EAM (force field) gives orthorhombic Co6 Ta1 Ti5 (space group No. 65) a volume of 14.2 Å³/atom.
rSCAN predicts that the (110) surface of Pb5SSe4 (space group I4/m) (13.6 Å film) has an electron affinity of 3.62 eV.